At the WC level, ScLuSi2O7 in C2 shows an effective mass of electrons of 1.96 mₑ.
According to PBE, Pb2ZrSnO6 in Pmm2 has an effective mass of electrons of 0.37 mₑ.
According to GLLB-SC, a nanosheet of MoWS2Te2 (in-plane εxx = εyy = +4.8%) has an effective mass of electrons of 0.35 mₑ.
According to PBEsol, RbAsF6 (rubidium hexafluoroarsenate(V)) in R-3 has an effective mass of electrons of 0.88 mₑ.
At the PBEsol level, MgZnSiO4 in Imma shows an effective mass of electrons of 0.33 mₑ.
At the mBJ level, BiAuCl4 in C2/m shows an effective mass of electrons of 0.99 mₑ.
According to PBEsol, ZnCdCs2O3 in Pc ((100) plane strained biaxially by +3%, remaining dimensions unchanged) has an effective mass of electrons of 0.17 mₑ.
According to PBEsol, double perovskite barium yttrium niobate (biaxial ε∥ = -0.75%, (001) plane) (remark: doubtful) has an effective mass of electrons of 0.65 mₑ.
According to PBEsol, GaIn2BiSe6 in R3 has an effective mass of electrons of 0.22 mₑ.
At the PBEsol level, Al2GaIn5N8 in Cm (biaxial ε∥ = -3.6%, (001) plane) shows an effective mass of electrons of 0.11 mₑ.
At the SCAN level, ordered In0.5Ga0.5N in P3m1 shows an effective mass of electrons of 0.08 mₑ.
According to LAK, Sr2OI2 in Cmmm has an effective mass of electrons of 0.65 mₑ.
According to PBE+D3, Zn2CaP2 in P-3m1 (biaxial ε∥ = -0.75%, (11-20) plane) has an effective mass of electrons of 0.33 mₑ.
According to rev-vdW-DF2, WO2F2 in Pmc21 (+2% biaxial strain in the (100) plane) (remark: doubtful) has an effective mass of electrons of 1.03 mₑ.
According to r2SCAN, SnGeSi2O8 in P3 has an effective mass of electrons of 0.59 mₑ.
At the LAK level, ordered Ge1.5Si1.5N4 in P-6 (biaxial ε∥ = -3%, (0001) plane) shows an effective mass of electrons of 0.40 mₑ.
According to PBEsol, BeMg3S3Se in R3m has an effective mass of electrons of 0.25 mₑ.
According to PBEsol, LiZnPO4 (lithium zinc orthophosphate) in I-4 (under uniaxial strain of -2% in the [001] direction) has an effective mass of electrons of 0.53 mₑ.
At the PBE level, Pb3SnTi2O9 in P4/mmm shows an effective mass of electrons of 0.72 mₑ.
According to rSCAN, Al5GaP6 in Cm (remark: doubtful) has an effective mass of electrons of 0.35 mₑ.
At the PBEsol level, Sc2GaAlO6 in R3 shows an effective mass of electrons of 2.34 mₑ.
According to PBEsol, ordered Mg0.2Zn0.8O in R3m (biaxial ε∥ = +1%, (10-10) plane) has an effective mass of electrons of 0.17 mₑ.
According to PBEsol, MgTiO3 (magnesium titanium trioxide) in C2/m (remark: doubtful) has an effective mass of electrons of 5.03 mₑ.
According to r2SCAN, Zn3CdSSe3 in R3m (under uniaxial strain of +2% in the [1-100] direction) has an effective mass of electrons of 0.13 mₑ.
According to AM05, VAlC2 in R3m has an effective mass of electrons of 0.68 mₑ.
According to PBE, GeSi5 in Imm2 (+2.4% shear strain between [100] and [001]) (remark: doubtful) has an effective mass of electrons of 0.28 mₑ.
At the GFN1-xTB (tight binding) level, rutile TiO2 in P42/mnm (+0.75% shear strain between [100] and [001]) shows an effective mass of electrons of 1.15 mₑ. Experimentally, unstrained TiO2 (anatase, I41/amd) has an electron mass of 1 m_e (smallest effective mass, slightly oxygen-deficient).
At the r2SCAN level, AsAlO3 in R3m (at p = 3 GPa) shows an effective mass of electrons of 0.69 mₑ.
According to PBE, Pb2ZrTiO6 (lead zirconate titanate 50/50) in Amm2 (under uniaxial strain of -2% in the [010] direction) has an effective mass of electrons of 0.34 mₑ.
According to PBEsol, SrLi4Se2I2 in P4/mmm has an effective mass of electrons of 0.55 mₑ.
At the PBEsol level, AlGa2In3N6 in P3m1 (shear strain of +1.5% between the [11-20] and [1-100] directions) (remark: doubtful: the differences between the cells may be largely numerical noise or rounding) shows an effective mass of electrons of 0.08 mₑ.
At the GLLB-SC level, Sn4S2SeTe in Pm (biaxial ε∥ = -0.5%, (100) plane) shows an effective mass of electrons of 0.25 mₑ.